Calculated properties

According to PET-OMAD-S (machine-learned potential), KYAg10 [#191] (under uniaxial strain of +1.6% in the [1-100] direction) has an energy relative to the unstrained cell of 1.264 meV/atom and a uniaxial stress, positive in tension of 1.252 GPa.